Within rev-vdW-DF2, the band of the Si-H stretch of SiH3 bonded to O (the higher in wavenumber of 2 such; one mode per cell) at the reacting site before the step O-H* + O-SiH3* → (O)2SiH2* + H2 (earlier: SiH3(NiPr2) binds at O-H and loses NiPr2 as HNiPr2) on SiO2 (amorphous, surface OH: 4.1 nm⁻²) (1.5 nm² cell) (remark: not checked against measurements; one small patch, and a learned potential made the glass) is found to have an IR band intensity per simulation cell (electric field along the surface normal) of 3.2 km/mol.